Simulation summary

Ti at the Σ7 (321)[-111] symmetric tilt grain boundary in bcc Mo, substituting for Mo 2.3 Å from the boundary plane, one solute atom per 0.93 nm² by r²SCAN (remark: this method missed its lab check) → E_seg relative to a substitutional site in bulk Mo (negative if bound) 0.13 eV
Zn at the coincidence-site interface joining Mo(001) to TiN(001), one solute atom per 0.79 nm², matched at 8:9 surface cells, rotated by 45°, TiN strained by -0.7% and -0.7% by RPBE (remark: not checked against measurements; an idealized interface, with no sites tried inside the TiN) → impurity segregation energy from substitutional solution in bulk molybdenum, energetically most favourable site (negative if bound) -1.60 eV